Computed values

With spin-polarised G₀W₀@r2SCAN, we obtain for 3R-CrCuO$_{2}$ (start: r²SCAN) an energy of the lowest unoccupied d state above the CBM (G0W0 from r2SCAN) of 0.00 eV. With HSE06, we obtain for B$_{2}$C$_{2}$Mg (Pbcn) a calculated bandgap of 1.7 eV. With r2SCAN+rVV10, we obtain for a chalcopyrite MgN$_{2}$Si(101) slab (I$\bar{4}$2d) a γ$_{surf}$ of 2.9 J/m^2. Calculations on GeO$_{6}$Sr$_{2}$Ti (Fm$\bar{3}$m) with PBE0, of the electrons alone, at long wavelengths yield a birefringence δ of 0.000 and a refractive index of 2.091. With HSE06, we obtain for Ge$_{2}$O$_{3}$ (R$\bar{3}$c) a calculated direct band gap of 3.50 eV, a calculated band gap with SOC of 3.50 eV, a density of 3.72 g cm⁻³ and an energy relative to competing phases of 74 meV atom⁻¹. Calculations on Li$_{2}$O$_{10}$Sr$_{4}$ (C2/m) with r2SCANh, of the electrons alone, at long wavelengths yield a birefringence δ of 0.110 and a refractive index of 1.703. Calculations on molybdenum fluoride (MoF$_{3}$) (Cmcm) (temperature: 300) with Boltzmann equation in PET-OMat, on a structure that the potential relaxed and DFT didn't yield an orientationally averaged κ$_{ph}$ at T = 300 K from the BTE with MLIP force constants of 3.53 W/m-K, a lattice thermal conductivity (LTC) along the highest-LTC direction, MLFF-based BTE, 300 K of 4.60 W/m-K, a Boltzmann-transport lattice thermal conductivity κ$_{l}$ along the poorest-conducting direction at 300 K from a machine-learned force field of 2.73 W/m-K, a κ$_{L}$ anisotropy (max/min) at 300 K from the phonon BTE with an ML potential of 1.68, an average lattice thermal conductivity without isotope scattering at 300 K from the Boltzmann transport equation with a machine-learned interatomic potential of 3.55 W/m-K and an average fractional linewidth Γ/ω at T = 300 K from the phonon BTE with an ML potential of 3.55 %. With r2SCAN, we obtain for AsSb$_{9}$SiZn$_{11}$ (P1) an enthalpy of formation of 0.0 eV atom⁻¹.